First-principles data

compound; system; functional; remark; E(+1/0) − E_V, with E_V of amorphous In2O3 [eV]; E(+1/-1) − E_V, with E_V of amorphous In2O3 [eV]
interstitial H near the interface of amorphous HfO2 on amorphous In2O3; 5.4 Å into the amorphous HfO2 from interface 2, bonded to 1 O at charge +1, bonded to 2 Hf at charge -1; HISS; "one site in one model; one charge is only metastable; the same calculation in HSE06 missed its lab check"; 6.34; 3.98